formula, symmetry, system, method, remark, result
Zn3Sb2, C2/m, under biaxial strain of +2.4% in the (010) plane, PET-MAD-S 1.6 (machine-learned potential), -, atomic volume 26.2 A^3/atom
MnRuFeAl, F-43m, -, r²SCAN, not the ground state, electronic DOS in a window of about ±0.2 eV centered on the Fermi energy 1.456 states/eV per atom; average Fermi velocity 1.392 10⁵ m/s; spin polarization P close to the Fermi level -42.21 %; maximum spin magnetic moment on a single atom 3.192 μB